Calculated properties

RuSi23Ti12 [#3] by hybrid DFT (HSE06) -> DOS within ~0.4 eV of E_F 0.310 states/eV per atom
Hf3PTe3 [#11] by DFT (PBEsol) -> DOS within ~0.4 eV of E_F 0.371 states/eV per atom
Ca8Sb5Te [#82], substitutional arsenic impurity at the antimony site (AsSb) (site 1 of 2), site fraction 1/10 by DFT (LDA) -> DOS within ~0.4 eV of E_F 0.482 states/eV per atom
Cu2GaRuSc4 [#166], substitutional tin impurity at the gallium site (SnGa), site fraction 1/4 by DFT (r2SCAN) -> DOS within ~0.4 eV of E_F 0.565 states/eV per atom
intermetallic TaCo2 [Fd-3m], sodium incorporated on the cobalt sublattice, substitution level 1/16 by hybrid DFT (HSE06) -> DOS within ~0.4 eV of E_F 0.513 states/eV per atom, spin polarisation in the vicinity of the Fermi level 21.79 %, total spin moment per cell 30.12 μB, highest spin magnetic moment among all atomic sites 2.017 μB
CuNbPtRh [#119] by OFR2 -> DOS within ~0.4 eV of E_F 0.431 states/eV per atom
Mo2Nb3W [#65], neutral antisite niobium on the molybdenum sublattice (NbMo), 24-atom supercell by r²SCAN+SOC -> DOS within ~0.4 eV of E_F 0.736 states/eV per atom
1T-S2Ta, substitutional lead impurity at the tantalum site (PbTa), dopant: Pb, 5.56% by optB88-vdW (remark: doubtful: the cells may differ in a second way, such as a distortion that only some of them made, so their differences needn't come from the stated change) -> DOS within ~0.4 eV of E_F 0.389 states/eV per atom
AsLa4Te3 [#166], neutral vacancy on the lanthanum sublattice (VLa) (next to 3 As and 3 Te), 32-atom supercell by DFT (PBEsol) -> DOS within ~0.4 eV of E_F 0.517 states/eV per atom
Cr3Si-type PtV3, substitutional hafnium impurity at the vanadium site (Hf_V), dopant: Hf, 16.7% by PBEsol+SOC -> DOS within ~0.4 eV of E_F 1.160 states/eV per atom
RhCu [P4/nmm], neutral Cu vacancy, 32-atom cell by HSE12s -> DOS within ~0.4 eV of E_F 0.561 states/eV per atom
NbIrCo2 [P4/mmm] by DFT (r2SCAN) -> DOS within ~0.4 eV of E_F 0.738 states/eV per atom
MnPRb [#129], neutral hydrogen interstitial (H_i), 24-atom supercell by DFT (r2SCAN) -> DOS within ~0.4 eV of E_F 0.591 states/eV per atom, spin polarisation in the vicinity of the Fermi level -25.00 %, total spin moment per cell 16.18 μB, highest spin magnetic moment among all atomic sites 2.179 μB
Hf2Ni4Si4Zr [#12], neutral silicon interstitial (Si_i), 33-atom supercell by BEEF-vdW -> DOS within ~0.4 eV of E_F 0.410 states/eV per atom
IrPt2S6 [#12] by rVV10 -> DOS within ~0.4 eV of E_F 0.481 states/eV per atom
W3FeB3 [Cmcm], Mo substituting for W (15-fold site), 1 in 18 by DFT (PBEsol) -> DOS within ~0.4 eV of E_F 0.519 states/eV per atom